Computed values

- PbAs2O6 (space group P-31m, No. 162), free carriers (electrons): HSE06 + SOC 600 K Seebeck coefficient when doped to 1e+18 carriers per cubic centimeter -456 μV K⁻¹, 600 K Seebeck coefficient when doped to 1e+19 carriers per cubic centimeter -262 μV K⁻¹, 600 K Seebeck coefficient when doped to 1e+20 carriers per cubic centimeter -100 μV K⁻¹